- LiVO3 in No. 161: r2SCAN maximum thickness-extensional electromechanical coupling k_t² 38.8 %, maximum longitudinal piezoelectric strain coefficient 92.3 pC/N, largest e33 over all crystal orientations 3.74 C/m2, maximum effective transverse piezoelectric coefficient e31,f 6.17 C/m2, largest g33 over all crystal orientations 166.0 mV m/N, maximum energy harvesting figure of merit e31,f²/ε 77.5 GPa